bare Ru(0001), reaction C2H5S2* → C2H4 + HS* + S* at a full inhibitor layer of 1,2-ethanedithiol (bound by ethanedithiol → C2H5S2* + ½ H2; 3.2 per nm²), 1.57 nm² cell
functional: r²SCAN+rVV10
remark: this method missed its lab check on layers' densities and losses; other bonds change too; the products may lie far above their lowest places
energy of reaction to the adsorbed products: -1.34 eV

alpha-cristobalite SiO<sub>2</sub>(101) with 4.9 surface hydroxyls per nm² present as single silanols, reaction O-H* + Ru(tmm)(CO)3 → O-Ru(CO)3(tmm·H)* (Ru(tmm)(CO)3 = tricarbonyl(trimethylenemethane)ruthenium), 1.63 nm² cell
functional: r²SCAN+rVV10
remark: not checked against measurements
E(adsorbed products) − E(separated reactants): -0.71 eV

hydroxylated monoclinic HfO2(-111), with 2.3 terminal OH and 2.3 bridging OH per nm², reaction O-H* + HfCl4 → O-HfCl3* + HCl at a full inhibitor layer of (dimethylamino)trimethylsilane (bound by SiMe3(NMe2) + H* → SiC3H9* + C2H7N; 3.1 per nm²), less one molecule per cell,, 1.31 nm² cell
functional: rev-vdW-DF2//r²SCAN+rVV10
remark: not checked against measurements; the reference layer relaxed to a lower form
ΔE, separated reactants → separated products: -1.12 eV

bare (111) face of copper, reaction [C6H6N]* + Hf(MeCp)2Me2 → Me* + [C6H6N]Hf(MeCp)2Me (Hf(MeCp)2Me2 = dimethylbis(methylcyclopentadienyl)hafnium) at a full inhibitor layer of aniline (bound by aniline → C6H6N* + ½ H2; 5.4 per nm²), 1.48 nm² cell, gas at 10 Pa
functional: transition-state theory on rev-vdW-DF2//r²SCAN+rVV10
remark: not checked against measurements; a surface atom is drawn up, over an unknown barrier; an inhibitor lifts off the surface, over an unknown barrier; an unconfirmed saddle; with estimated vibrations
Arrhenius activation energy of the surface reaction starting from the adsorbed state at 250 °C: 1.58 eV
base-10 logarithm of the unimolecular rate constant from the adsorbed state in s⁻¹ at 250 °C: -3.0
log10 of the reverse rate constant in s⁻¹ at 250 °C: 7.4
base-10 logarithm of the reactive sticking coefficient, 250 °C: -18.1

native cobalt oxide, modelled as wurtzite CoO(0001) with 5.7 bridging OH/nm², reaction O-H* + MoO2Cl2 → O-MoO2Cl* + HCl at a full inhibitor layer of butanethiol (bound by BuSH + OH* → C4H9S* + H2O; 5.7 per nm²), less one molecule per cell,, 1.40 nm² cell
functional: HSE06-D3(BJ)//r²SCAN+rVV10
remark: not checked against measurements; from a constrained structure, not a true saddle; its electronic state is in doubt; the top may be a constrained point on the way into the layer
apparent barrier (transition state vs. separated reactants): -0.11 eV
shift of the transition-state energy by the inhibitor, inhibited less uninhibited surface, each at its best site: 1.42 eV

bare (110) face of tungsten, tetrakis(dimethylamido)hafnium adsorbed on a full inhibitor layer of (3-aminopropyl)triethoxysilane (bound by APTES → SiC7H18NO2* + C2H5O*; 1.3 per nm²), less one molecule per cell,, 1.48 nm² cell, gas at 10 Pa
functional: transition-state theory on r²SCAN+rVV10
remark: not checked against measurements; the inhibitors move aside, over an unknown barrier; with estimated vibrations
base-10 logarithm of the equilibrium fractional coverage of the intact adsorbate at 250 °C, without reactions: 0.0

TiN(111), with a full layer of O in the places of the next N, and H on one O in three, reaction O-[C6H11]* + HfCl4 → O-HfCl3* + [C6H11]Cl at a full inhibitor layer of 3-hexyne (bound by hexyne + H* → C6H11*; 3.1 per nm²), 1.62 nm² cell
functional: rev-vdW-DF2//r²SCAN+rVV10
remark: not checked against measurements; from a constrained structure, not a true saddle
apparent barrier (transition state vs. separated reactants): 4.16 eV
surface reaction barrier starting from the adsorbed state: 4.53 eV

Mo(110), with half a layer of O in threefold hollows (2×1), reaction Ru(EtCp)2 → C14H17Ru* + H* (by C-H scission, on the surface's metal atoms; Ru(EtCp)2 = bis(ethylcyclopentadienyl)ruthenium) at a full inhibitor layer of (dimethylamino)trimethylsilane (bound by SiMe3(NMe2) → SiC3H9* + C2H6N*; 1.1 per nm²), less one molecule per cell,, 1.82 nm² cell, gas at 10 Pa
functional: transition-state theory on r²SCAN+rVV10
remark: not checked against measurements; with estimated vibrations
Arrhenius activation energy of the surface reaction starting from the adsorbed state at 250 °C: 0.66 eV
base-10 logarithm of the Arrhenius A factor for reaction from the adsorbed precursor state in s⁻¹ at 250 °C: 13.5
base-10 logarithm of the unimolecular rate constant from the adsorbed state in s⁻¹ at 250 °C: 7.2
log10 of the reverse rate constant in s⁻¹ at 250 °C: 5.4
base-10 logarithm of the reactive sticking coefficient, 250 °C: -1.4